Simulation summary

Crystal & Space group & Functional & Result \\
\hline
CsTaI$_6$ & R$\bar{3}$m & r2SCAN+rVV10 & theoretical density 4.70 g/cc; decomposition energy ΔE$_d$ (compound minus competing phases) 88 meV atom⁻¹; atomisation energy per atom 3.02 eV/atom \\
magnesite (magnesium carbonate) & R$\bar{3}$c & an optimally tuned hybrid (PBE-based) & calculated difference between the minimum direct gap and the fundamental gap with the optimally tuned hybrid functional 0.47 eV; tuned SR EXX fraction 36.5 %; Wannier function spread (tuning orbital) 1.60 Å² \\
K2C3O4F6 & C2/m & PBE0 & calculated band gap 7.99 eV \\
SrPt$_2$Zn$_3$ & P6/mmm & DFT-r2SCAN & V/N 18.4 Å^3/atom \\